r²SCAN+D3(BJ) gives AgGaSe$_2$ (silver gallium selenide) (space group #72) a hole mass (harmonic mean over directions) of 0.742 m_e.
PBEsol predicts that Ba$_2$GeSe$_4$ (space group #11) ((100)-plane biaxial strain: +1%) has a hole mass (harmonic mean over directions) of 0.371 m_e, an energy relative to the unstrained cell of 0.779 meV/atom and a mean in-plane stress, positive in tension of 0.430 GPa.
r²SCAN+D3(BJ) gives CH$_7$Al$_3$O (space group #2) (constrained to the CH$_7$Ga$_3$O lattice) a hole mass (harmonic mean over directions) of 1.189 m_e.
PBEsol+D3 gives monoclinic F5 H2 N1 Te1 (space group P21) (at 1.5 GPa) a hole mass (harmonic mean over directions) of 4.117 m_e.
vdW-DF-cx predicts that Lu$_2$MgSiSe$_6$ (space group #148) has a hole mass (harmonic mean over directions) of 0.198 m_e.
PBEsol+D3 predicts that C$_3$H$_5$NTe$_2$ (space group #2) (under an applied pressure of 4 GPa) has a hole mass (harmonic mean over directions) of 0.798 m_e.
TASK gives Pb3CdS2Se2 (space group R3m) (-0.75% biaxial strain in the (11-20) plane) a hole mass (harmonic mean over directions) of 0.326 m_e.
r²SCAN+D3(BJ)-ATM gives monoclinic Cu$_2$SiS$_3$ ((001)-plane biaxial strain: -1.5%) a hole mass (harmonic mean over directions) of 0.670 m_e, an energy relative to the unstrained cell of 4.533 meV/atom and a mean in-plane stress, positive in tension of -2.840 GPa.